Simulation summary

MS0 predicts that Co3In2Ni3 in No. 69 (remark: doubtful: it includes the strain energy of another functional's geometry) has a ΔE_mix vs. Pm-3m Ni3In and Pm-3m Co3In of 22.25 meV/atom.